trigonal Co1 Cs1 Ni2 O6 [P-31m], temperature: 300 by r²SCAN+U+rVV10 => lattice thermal conductivity in its best direction at 300 K by the Boltzmann equation in r2SCAN+U 68.16 W/(m K), mean lattice thermal conductivity with one isotope of each element at 300 K by the Boltzmann equation in r2SCAN+U 51.82 W/(m K), share of the heat-carrying phonons' scattering that is by four-phonon collisions at 300 K by the Boltzmann equation in r2SCAN+U 7.0 %, free path beyond which half of the heat is carried at 300 K by the Boltzmann equation in r2SCAN+U 60.5 nm, lattice thermal conductivity along a at 300 K by the Boltzmann equation in r2SCAN+U 68.16 W/(m K), lattice thermal conductivity along b at 300 K by the Boltzmann equation in r2SCAN+U 68.16 W/(m K)